PBEsol gives Cl substituting for F in Rb2NaTiF6 (space group Fm-3m) (1 in 24) a density of states within about 0.4 eV of the Fermi energy of 0.380 states/eV per atom, a spin polarization ratio near the Fermi energy of 95.60 %, a cell spin magnetic moment of 4 μ_B and a maximum spin magnetic moment on a single atom of 0.783 μ_B.
HSE06 predicts that a substitutional Si impurity at the C site (Si_C) in tetragonal KC (space group I41/acd, No. 142) (1 out of 16) has a unit-cell parameter a of 7.725 angstrom, a cell length c of 14.74 angstrom, an average distance from the dopant site to its nearest neighbor of 1.679 angstrom and a change in average atomic volume of 3.891 %.
SOGGA predicts that the neutral Pt vacancy (V_Pt) in orthorhombic YPtSi (space group Pnma, No. 62) (24-atom cell, chemical potentials of the pure elements) has a formation enthalpy of 3.29 eV.
HISS gives tetragonal GaAl4As3Sb2(100) (space group I-4m2, No. 119) (8.3 Å thick layer) a calculated energy band gap of 1.66 eV.
SevenNet-0+D3(BJ) (machine-learned potential) gives monoclinic Na2AlF5 (space group C2/m, No. 12) an atomic volume of 12.4 Å^3/atom.
r2SCAN gives rhombohedral Ir2PdSn4 (space group R-3m, No. 166) an atomic volume of 20.6 Å^3/atom.
PET-OMAD-S (machine-learned potential) gives trigonal Pt7ZnCu (space group P312, No. 149) a heat of formation of -0.19 eV/atom.
PBEsol predicts that tetragonal MnFe2CoNi2 (space group P4mm, No. 99) has a transverse sound velocity vt of the polycrystalline aggregate of 3.722 km/s and a Debye temperature from elastic constants of 563.4 K.